Q: What does MACE-MPA-0 (machine-learned potential) give for SrAgVTe₃ [P2₁/m, No. 11]?
A: The bulk modulus B is 37 GPa.

Q: What does PET-OMAD-S (machine-learned potential) give for BaZrPd₂Sb₂ [P3̄m1, No. 164]?
A: The bulk modulus B is 74 GPa.

Task: estimate the EAM (force field) result for PtNi₂Cu₃ [Cm, No. 8].
Answer: bulk modulus B 167 GPa

Q: What does DFT (PBEsol) give for CuGaGe [F-43m]?
A: The bulk modulus B is 94 GPa.